Simulation summary

When CaIn4Ga2 intermetallic [No. 125] is calculated with r²SCAN, the imaginary dielectric function ε_2 (interband only) at 3 eV is 15 and the imaginary dielectric function ε_2 (interband only) at 5 eV is 3.7. We ran r2SCAN+rVV10 on C18H13NO [C2/c] and found that its 11 component of the elastic stiffness tensor in Voigt notation is 23.4 GPa, its 12 component of the elastic stiffness tensor in Voigt notation is 9.3 GPa, its 13 component of the elastic stiffness tensor in Voigt notation is 4.1 GPa, its 22 component of the elastic stiffness tensor in Voigt notation is 28.2 GPa, its 23 component of the elastic stiffness tensor in Voigt notation is 6.1 GPa and its 33 component of the elastic stiffness tensor in Voigt notation is 20.2 GPa. We ran r²SCAN on the potassium actinium ruthenium oxide KAc2RuO5 [No. 127] and found that its electric field gradient V_zz at Ru is 14.5 ×10²¹ V/m², its Ru-site field-gradient asymmetry parameter is 0.21, its Ru NQCC (absolute value) is 161 MHz and its maximum ruthenium nuclear quadrupole resonance (NQR) frequency is 47.9 MHz. We ran r²SCAN on Tl2Ba4Cu2HgO10 [No. 139] and found that its critical temperature for antiferromagnetic order is 181 K, its T_MF is 375 K, its Weiss temperature θ_W is -304 K, its magnon bandwidth W is 534 meV and its maximum magnon propagation speed is 150 km/s. We ran r2SCAN+U on Sr5La5CuNi4O20 [No. 1] and found that its electron occupation of the 5d subshell per lanthanum atom is 1.2, its DOS-weighted average of E − E_F over occupied La 5d states is -2.99 eV, its electron occupation of the 4f subshell per lanthanum atom is 0.2, its DOS-weighted average of E − E_F over occupied La 4f states is -2.17 eV, its electron occupation of the 3d subshell per copper atom is 9.0 and its DOS-weighted average of E − E_F over occupied Cu 3d states is -4.67 eV. We ran r²SCAN on the zirconium niobium arsenide ZrNbAs [No. 59] and found that its imaginary dielectric function ε_2 (interband only) at 0.5 eV is 78, its imaginary dielectric function ε_2 (interband only) at 0.75 eV is 52, its imaginary dielectric function ε_2 (interband only) at 1 eV is 34, its imaginary dielectric function ε_2 (interband only) at 1.25 eV is 27, its imaginary dielectric function ε_2 (interband only) at 1.5 eV is 27 and its imaginary dielectric function ε_2 (interband only) at 2 eV is 22. We ran HSE on the strontium fluoride SrF3 [No. 63] and found that its calculated energy gap is 3.34 eV. We ran r²SCAN on the lithium cerium yttrium selenide Li4Ce3YSe8 [No. 166] and found that its electric field gradient V_zz at Y is 0.67 ×10²¹ V/m² and its Y-site field-gradient asymmetry parameter is 0.00. We ran HSE on C15H11NO3S [No. 2] and found that its calculated smallest valence-to-conduction band separation at the same k-point is 3.14 eV and its calculated SOC-corrected band gap is 3.05 eV. We ran r²SCAN on NaTi2SbO6 [No. 99] and found that its electron occupation of the 3d subshell per titanium atom is 2.0, its band center ε_3d − E_VBM of occupied Ti states is -3.81 eV, its electron occupation of the 5s subshell per antimony atom is 1.6, its band center ε_5s − E_VBM of occupied Sb states is -6.29 eV, its electron occupation of the 5p subshell per antimony atom is 1.4 and its band center ε_5p − E_VBM of occupied Sb states is -4.18 eV. We ran r2SCAN + spin-orbit coupling on CaSbF5 [No. 9] and found that its valence-band spin-splitting energy is 1 meV, its conduction-band spin splitting is 13 meV and its conduction-band spin-splitting coefficient α is 0.23 eV Å. We ran r2SCAN+U on NaNi2AtO6 [No. 146] and found that its unsigned on-site spin magnetic moment (Ni, w/ SOC) is 1.67 Bohr magnetons. When the hafnium nickel silicide HfNiSi3 [No. 65] is calculated with r²SCAN, the 44 component of the elastic stiffness tensor in Voigt notation is 104 GPa, the 55 component of the elastic stiffness tensor in Voigt notation is 78.9 GPa and the 66 component of the elastic stiffness tensor in Voigt notation is 108 GPa. When Mn3Ir intermetallic [No. 123] is calculated with r²SCAN, the unscreened plasma frequency is 4.24 eV, the RMS Fermi velocity is 5.07 ×10⁵ m/s, the resistivity–mean free path product (ρλ) is 14.3 ×10⁻¹⁶ Ω m², the ħω_p,min is 3.44 eV, the maximum Drude plasma frequency is 5.50 eV and the best-axis ρλ is 8.89 ×10⁻¹⁶ Ω m². When La2PdCu2 intermetallic [No. 12] is calculated with r²SCAN, the first-neighbor distance r(Cu–Cu) is 2.42 angstrom, the d_NN(Pd–Cu) is 2.57 angstrom and the d_NN(La–Pd) is 3.02 angstrom. We ran r²SCAN on Sc3HfZr2 intermetallic [No. 59] and found that its average Bader volume of Sc is 16.4 Å^3, its average Bader volume of Hf is 35.0 Å^3 and its average Bader volume of Zr is 29.5 Å^3.